DFT results

At the LDA level, MoWS6 in No. 12 shows a DOS within ~0.4 eV of E_F of 0.598 states/eV per atom, an isotropic shear modulus μ (Hill approximation) of 50.54 GPa, a Hill Young's modulus E_H of 129.1 GPa, a maximum zone-centre vibrational frequency of the computational cell of 497.6 cm-1, a Poisson's ratio ν_H in the Hill approximation of 0.277 and an isotropic aggregate V_P of 5.500 km s⁻¹. According to SOGGA11, Y2CoNiIn4 in No. 38 has a DOS within ~0.4 eV of E_F of 0.746 states/eV per atom. According to HLE17, WV3S8 in P-6m2 has a DOS within ~0.4 eV of E_F of 0.139 states/eV per atom, a DOS spin polarization near E_F of 74.14 % and a maximum site-projected spin moment of 1.417 μB. At the LDA level, Ti3Se5S in P31m shows a DOS within ~0.4 eV of E_F of 0.384 states/eV per atom. According to rev-vdW-DF2, Sc3AlO in No. 221 has a DOS within ~0.4 eV of E_F of 0.670 states/eV per atom. According to optPBE-vdW, NbWMo2Si8 in No. 47 has a DOS within ~0.4 eV of E_F of 0.238 states/eV per atom. At the r2SCAN level, Ti3TaSe6Te2 in No. 10 (in the Hf3TaSe6Te2 lattice) shows a DOS within ~0.4 eV of E_F of 0.531 states/eV per atom. At the r2SCAN+SOC level, Ga2AlN2As in P3m1 (at 4 GPa) shows a DOS within ~0.4 eV of E_F of 0.103 states/eV per atom. According to LDA, TiNb2Fe2Pd in No. 107 has a DOS within ~0.4 eV of E_F of 0.966 states/eV per atom. According to r2SCAN, Sc3Co6Cd2In in No. 12 has a DOS within ~0.4 eV of E_F of 0.665 states/eV per atom, a DOS spin polarization near E_F of -40.39 %, a maximum zone-centre vibrational frequency of the computational cell of 253.5 cm-1 and a maximum site-projected spin moment of 1.473 μB. According to HSE06, θ-Al2Cu has a DOS within ~0.4 eV of E_F of 0.290 states/eV per atom. According to HSE06, Nb4Au in No. 87 has a DOS within ~0.4 eV of E_F of 0.719 states/eV per atom and a maximum zone-centre vibrational frequency of the computational cell of 235.3 cm-1. According to r2SCAN, SrLa2InN in No. 123 has a DOS within ~0.4 eV of E_F of 0.516 states/eV per atom. At the HSE12s level, Ba2Br5 in No. 72 (-2.25% (001) biaxial strain) shows a DOS within ~0.4 eV of E_F of 0.183 states/eV per atom, a ΔE vs. the undeformed cell of 5.876 meV atom⁻¹ and an average in-plane stress (σ_xx + σ_yy)/2 (tensile > 0) of -1.337 GPa. At the PBEsol level, HfZn in No. 221 shows a DOS within ~0.4 eV of E_F of 0.433 states/eV per atom and a maximum zone-centre vibrational frequency of the computational cell of 218.5 cm-1. At the PBEsol level, Ca2PtFeN in No. 123 shows a DOS within ~0.4 eV of E_F of 0.711 states/eV per atom, a DOS spin polarization near E_F of -41.15 % and a maximum site-projected spin moment of 0.889 μB. According to r2SCAN, CaTi2O4 in No. 63 has a DOS within ~0.4 eV of E_F of 0.417 states/eV per atom. At the LDA level, LuTi2Al4 in No. 139 shows a DOS within ~0.4 eV of E_F of 0.935 states/eV per atom. According to PBEsol, La3YSc4Sb4 in No. 107 has a DOS within ~0.4 eV of E_F of 1.168 states/eV per atom, an isotropic shear modulus μ (Hill approximation) of 35.88 GPa, a Hill Young's modulus E_H of 91.82 GPa, a maximum zone-centre vibrational frequency of the computational cell of 238.9 cm-1, a formation energy referenced to the P4/nmm phases of YScSb and LaScSb of 11.45 meV atom⁻¹ and a Poisson's ratio ν_H in the Hill approximation of 0.280. At the r2SCAN+SOC level, ScTiSi in No. 129 shows a DOS within ~0.4 eV of E_F of 0.805 states/eV per atom. At the r2SCAN level, Mg3La3Sc3CdIn2 in No. 44 shows a DOS within ~0.4 eV of E_F of 0.802 states/eV per atom, a maximum zone-centre vibrational frequency of the computational cell of 221.6 cm-1 and a formation energy referenced to the F-43m phases of MgLaScIn and MgLaScCd of -2.883 meV atom⁻¹. According to PBEsol+SOC, YCoC in P42/mmc has a DOS within ~0.4 eV of E_F of 0.694 states/eV per atom, a maximum site-projected spin moment of 0.436 μB and a maximum absolute site-resolved orbital moment m_orb of 0.014 μB. According to rVV10, ZrSnPt3Se10 in No. 156 (at 3 gigapascals) has a DOS within ~0.4 eV of E_F of 0.225 states/eV per atom. According to rVV10, NbMo3S8 in No. 160 has a DOS within ~0.4 eV of E_F of 0.371 states/eV per atom and a maximum zone-centre vibrational frequency of the computational cell of 395.2 cm-1.